When clean monoclinic HfO2(-111) substrate after SOCl2 adsorption (molecular adsorption, coverage 0.76 nm⁻²) is calculated with r2SCAN+rVV10 (remark: partly dissociated, with a bond stretched by over 18%; at best metastable, as a reacted form is lower in r2SCAN+rVV10), the deformation energy of the surface is 1.96 eV, the deformation energy of the adsorbate is 2.03 eV, the interaction energy of the deformed adsorbate and surface is -6.14 eV, the nonlocal dispersion term of the adsorption energy is -0.48 eV, the zero-point energy change on adsorption is 0.05 eV and the highest harmonic wavenumber of the adsorbate is 1148 cm-1.